O vacancy with added 2 H near the interface of amorphous Al2O3 on SnO(001), 1.1 Å into the amorphous Al2O3 from interface 1 by HSE06+D3(BJ) (remark: one site in one model; shallow levels aren't counted) -> stable charge across the gap of SnO 0.00 e